First-principles data

formula  system  method  remark  result
O-terminated TiN(111) (1 ML of O on the sites of the next N layer, with H on one third of the O atoms)  C atom (in C3H9Si; bonded to 3 H and Si; one of 3 alike) of the adsorbed product of the step O-H* + SiMe3(NMe2) → O-SiMe3* + HNMe2, adsorbed at an areal density of 1.08/nm²  r²SCAN ΔSCF on r²SCAN+rVV10 geometries  not checked against measurements; an idealized termination; the product may have lower forms; the hole is probably overscreened in this small cell  C 1s core-level shift vs. C bound to 3 H and Si in gas-phase DMATMS after adding the work function of the adsorbate-free surface -1.78 eV; core-hole screening contribution to the C 1s BE shift with respect to C bonded to 3 H and one Si in the free Me3SiNMe2 molecule, with the pre-adsorption work function added -1.39 eV
reaction H2* + Cl* → HCl* + H* on Rh(111) precovered with 7.0 Cl per nm²  simulation cell of 1.01 nm² in the surface plane  harmonic transition-state theory on RPBE//rev-vdW-DF2  -  log₁₀(k_1/s⁻¹), forward step, per site with θ = 1 for each adsorbed reactant, T = 200 °C 1.1; log₁₀(k_1/s⁻¹), forward step, per site with θ = 1 for each adsorbed reactant, T = 300 °C 2.8; log₁₀(k_1/s⁻¹), forward step, per site with θ = 1 for each adsorbed reactant, T = 400 °C 3.9; 300 °C reverse rate constant per site at unit coverages, log10(k/s⁻¹) 0.9
the reaction MoCl5* → MoCl4* + Cl* on Mo5Si3(110)  -  non-spin-polarized r²SCAN+rVV10//rev-vdW-DF2  the same calculation in rev-vdW-DF2 missed its lab check; these minima needn't be the lowest  forward reaction barrier relative to the local minimum directly before the TS 0.133 eV; intrinsic reverse barrier from the local minimum adjoining the transition state on the product side 0.307 eV
wurtzite AlN with 8.33% Lu on the cation sublattice  (0001) film, 0% epitaxial strain, one Al44Lu4N48 SQS supercell  r2SCAN  not checked against measurements  a-axis length 3.160 Å; c-axis length 5.017 Å
gas-phase reaction Ti(NMe2)3(NEt2) → TiH(NMe2)3 + EtN=CHMe  -  transition-state theory on ωB97M(2)//PBE0-D3(BJ)  not checked against measurements  log10 of the HPL rate constant k∞ in s⁻¹ at 200 °C -7.3; log10 of the HPL rate constant k∞ in s⁻¹ at 300 °C -3.8; log10 of the HPL rate constant k∞ in s⁻¹ at 400 °C -1.3
surface reaction Al(CH3)I_ads → Al(CH3)_ads + I_ads on single-crystal Mo(110)  -  optB88-vdW//rev-vdW-DF2  this method puts whole depositions too far uphill; an adsorbate has partly split; a pose with a barely broken bond is lower  reaction energy at infinite separation of the adsorbed species -0.31 eV
single CuInP2S6-type layer of CuInP2S6  ε_xx = ε_yy = -4%, relaxed from a polar configuration, dipole along +z  PBEsol  the same calculation in r2SCAN+rVV10 missed its lab check  height of the mobile cation above the layer's middle 1.374 Å
amorphous Al2O3 with 7.2 OH per 100 Å² of surface  tetrakis(dimethylamido)hafnium adsorbed on a full inhibitor layer of (dimethylamino)trimethylsilane (bound by SiMe3(NMe2) + H* → SiC3H9* + C2H7N; 2.7 per nm²), less one molecule per cell,, lateral cell area: 1.11 nm²  rev-vdW-DF2//r²SCAN+rVV10  not checked against measurements; one patch of a glass that a learned potential made; the slab has a lower form  molecular ΔE_ads (negative for binding) -0.91 eV